Calculated properties

Within transition-state theory on r2SCAN+rVV10, the reaction triazole → C2H2N3* + H* (by N-H scission; triazole = 1,2,4-triazole) on bare ruthenium(0001) (1.01 nm² cell, gas at 10 Pa) (remark: this method missed its lab check on sticking probabilities; with estimated vibrations) is found to have a log10(A / s⁻¹) for the reaction from the adsorbed state at 250 °C of 14.1 and a log10 of the rate constant from the adsorbed state in s⁻¹ at 250 °C of 8.7.
Within transition-state theory on r2SCAN+rVV10, the reaction O-[C4H12NSi]* + MoOCl4 → O-MoCl4(O[C4H12NSi])* at a full inhibitor layer of bis(dimethylamino)dimethylsilane (bound by SiMe2(NMe2)2 + H* → SiC4H12N* + C2H7N; 2.1 per nm²), less one molecule per cell, on amorphous SiO2 with 4.1×10¹⁴ OH/cm² (1.45 nm² cell, gas at 10 Pa) (remark: not checked against measurements; one patch of a glass that a learned potential made; the adsorbed precursor is ionized, so this holds only at about one per cell; the reference layer relaxed to a lower form; the slab has a lower form; with estimated vibrations) is found to have a log10(A / s⁻¹) for the reaction from the adsorbed state at 400 °C of 12.9 and a log10 of the rate constant from the adsorbed state in s⁻¹ at 400 °C of -3.8.